Simulation summary

| crystal | symmetry | functional | largest local d moment surviving at long times in the paramagnet [μB] | highest instantaneous on-site magnetic moment of the d electrons [μB] | effective mass enhancement |
|---|---|---|---|---|---|
| infinite-layer SrCuO2 | P4/mmm | PBEsol+DMFT | 0.148 | 0.745 | 1.553 |